{"compound": "galena (PbS)", "system": "substitutional aluminum on the lead site", "method": "HSE06 + a hydrogenic model with r2SCAN's band mass", "remark": "spin-orbit coupling matters here, and is left out; this method missed its lab check", "(+/0) thermodynamic transition level above the valence band edge [eV]": 0.80, "(+/0) thermodynamic transition level below the conduction band edge [eV]": 0.00}